Formula	Symmetry	Method	Result
Ru3Ir5	I-4m2	r2SCAN	cell volume per atom 13.9 A^3/atom
Y3RhB7	Cmcm	r2SCAN	absorptive part ε2 of the interband dielectric function averaged from 800 to 2500 nm 23
trigonal Rh2Y3Li	P-3m1	r2SCAN	main component Vzz of the EFG tensor at Li -0.04 ×10²¹ V/m²
tetragonal CrTbO4	I4_122	r2SCAN+U	B/G 2.80; longitudinal wave speed cL 6.03 km/s; sound velocity vT (shear mode) 2.97 km/s; Debye sound velocity vD 3.33 km/s; Debye characteristic temperature 419 K; minimum phonon thermal conductivity 1.2 W/m·K
monoclinic Cr3Mn5O16	Cm	r2SCAN+U	bulk modulus K 147 GPa
hexagonal Hg3La	P6_3/mmc	r2SCAN	worst-axis resistivity scaling figure of merit ρ0 × λ 15.9 ×10⁻¹⁶ Ω m²
orthorhombic Ga3PdRu2	Cmmm	r2SCAN	main component Vzz of the EFG tensor at Ru -1.00 ×10²¹ V/m²; asymmetry parameter η of the Ru EFG tensor 0.19; modulus of the ruthenium nuclear quadrupole coupling e²Qq/h 11.1 MHz; highest-frequency Ru NQR line 3.30 MHz; main component Vzz of the EFG tensor at Pd 5.41 ×10²¹ V/m²; asymmetry parameter η of the Pd EFG tensor 0.35
hexagonal PtLaSb	P6_3/mmc	r2SCAN+rVV10	absorptive part ε2 of the interband dielectric function averaged from 800 to 2500 nm 16